Calculated properties

amorphous In-Ga-O with In:Ga = 3:1, O atom (bonded to 2 In and 2 Ga; 3.31 Å from the defect) at an O vacancy (charge 0; the missing O was bonded to 2 In and 1 Ga; nearest metals In at 1.9 Å, In at 2.1 Å, Ga at 2.1 Å, In at 3.4 Å and In at 3.5 Å) by LAK on r2SCAN geometries (remark: such values missed their lab check; a learned potential made the glass; it may ionize in a larger cell) -> ¹⁷O quadrupole coupling constant (C_Q) 2.99 MHz
O vacancy with added H near the amorphous HfO2/amorphous SiO2 interface, 0.8 Å into the amorphous SiO2 from interface 1 by HSE06 (remark: one site in one model; a metastable level; this method missed its lab check) -> +1/0 CTL referenced to the VBM of amorphous HfO2 4.57 eV
amorphous multicomponent oxide with In, Ga and Zn cations in a mole ratio of 3:2:1, O atom (of a hydroxyl; neighbours In at 2.26 Å (which has 6 O), In at 2.28 Å (7 O), In at 2.39 Å (6 O), In at 2.54 Å (6 O); H at 0.981 Å; 0.98 Å from the defect) at interstitial H (charge +1; as a hydroxyl; nearest metals In at 2.6 Å, In at 2.7 Å, In at 2.7 Å, Ga at 2.8 Å and In at 3.0 Å), 1 eV broadening, energy scale calibrated to ZnO's measured peak by r2SCAN with a full core hole (remark: not checked against measurements; a learned potential made the glass) -> O K-edge absorption intensity at the top of peak 1 of 3 (as a cross section) 1.19 Mb, oxygen K-edge photoabsorption cross section at peak 2 of 3 0.97 Mb, photoabsorption cross-section σ at the 3rd of 3 O K-edge peaks 0.32 Mb
clean (111) surface of copper, N atom (bonded to 2 C and Zr, and to Cu of the surface; one of 2 alike) of intact adsorbed Zr(NEtMe)4, coverage 0.67 per nm² by r2SCAN ΔSCF on r2SCAN+rVV10 geometries (remark: not checked against measurements) -> core-level N 1s binding-energy shift (relative to N bonded to 2 C and Zr in gaseous Zr(NEtMe)4, after adding the adsorbate-free surface's work function) 0.25 eV, initial-state part of the N 1s shift (relative to N bonded to 2 C and Zr in gaseous Zr(NEtMe)4, after adding the adsorbate-free surface's work function) 2.32 eV, final-state (screening) part of the N 1s shift (relative to N bonded to 2 C and Zr in gaseous Zr(NEtMe)4, after adding the adsorbate-free surface's work function) -2.07 eV
amorphous Ga-Zn-O with Ga:Zn = 5:1, Zn atom (neighbours O at 1.93, 2.04, 2.07, 2.22, 2.40 and 2.41 Å; nearest metal Ga at 2.98 Å), defect-free, quenched sample 3 by r²SCAN (remark: not checked against measurements; a learned potential made the glass) -> initial-state Zn 1s core-level binding energy shift relative to the Zn average in the defect-free film 0.08 eV
amorphous Ga-Zn-O with Ga:Zn = 1:5, Zn atom (neighbours O at 1.94, 1.96 and 2.02 Å; H at 1.73 Å; nearest metal Zn at 2.89 Å; 1.73 Å from the defect) at an O vacancy holding two H (charge +2; as one H on metal and a hydroxyl; the missing O was bonded to 4 Zn; nearest metals Zn at 1.9 Å, Zn at 2.0 Å, Zn at 2.4 Å, Zn at 2.7 Å and Zn at 3.5 Å) by LAK on r2SCAN geometries (remark: such values missed their lab check; a learned potential made the glass) -> ⁶⁷Zn quadrupole coupling constant (C_Q) -11.1 MHz, EFG tensor asymmetry 0.58
amorphous multicomponent oxide with In, Ga and Zn cations in a mole ratio of 2:1:3, O atom (neighbours Zn at 2.01 Å (which has 4 O), Zn at 2.09 Å (5 O), In at 2.16 Å (6 O), In at 2.30 Å (6 O)), defect-free, quenched sample 1, 1 eV broadening, energy scale calibrated to ZnO's measured peak by r2SCAN with half a core hole (remark: not checked against measurements; a learned potential made the glass) -> O K-edge absorption intensity at the top of peak 1 of 2 (as a cross section) 1.56 Mb, oxygen K-edge photoabsorption cross section at peak 2 of 2 0.93 Mb
In-vacancy defect near the interface of pseudomorphically strained In0.5Ga0.5As on InP(001), 8.1 Å into the In0.5Ga0.5As from interface 1, at a site bonded to 4 As by r²SCAN (remark: one site in one model; the defect moves or rebonds away from this site; the same calculation in HSE06 missed its lab check) -> effective correlation energy U_eff at charge state -1 0.24 eV